DFT results

r²SCAN+rVV10 gives the hydroxylated monoclinic HfO<sub>2</sub>(-111) surface bearing 2.3 terminal OH/nm² and 2.3 bridging OH/nm², after 0.8 OH/nm² were substituted by Cl (in-plane supercell area: 1.31 nm2) a shift of the vacuum level from the unmodified surface (against the potential deep in the slab) of -0.21 eV. rev-vdW-DF2//r²SCAN+rVV10 predicts that Si(111)-H surface (one H on each top Si atom) at an adsorbed HCl coverage of 1.7 per nm² (in-plane supercell area: 1.15 nm2) (remark: a rebuilt layer, which a real surface needn't reach; r2SCAN+rVV10 missed its lab check on level shifts) has a shift of the vacuum level from the unmodified surface (against the potential deep in the slab) of 0.45 eV. r²SCAN+rVV10 gives (111)-oriented bixbyite Y<sub>2</sub>O<sub>3</sub> hydroxylated to 3.1 bridging OH per nm² and then covered with 3.1 adsorbed HF per nm² (in-plane supercell area: 1.94 nm2) (remark: a rebuilt layer, which a real surface needn't reach) a shift of the vacuum level from the unmodified surface (against the potential deep in the slab) of -0.41 eV. rev-vdW-DF2//r²SCAN+rVV10 gives α-cristobalite SiO<sub>2</sub>(101) with 4.9 Q3 silanols per nm² before adsorption, after taking up 3.7 HF per nm² (in-plane supercell area: 1.63 nm2) a shift of the vacuum level from the unmodified surface (against the potential deep in the slab) of 0.55 eV.